| compound | symmetry | system | theory | remark | specific surface energy [J/m2] |
|---|---|---|---|---|---|
| Mg2ZnO3 | Ama2 | (010) slab, 11.9 Å film | MS1 | doubtful: it includes the strain energy of another functional's geometry | 0.85 |
| Pd2Au2AgCu2 | C2/m | (001) surface, 5.9 Å film | HSE06 | doubtful: it includes the strain energy of another functional's geometry | 1.25 |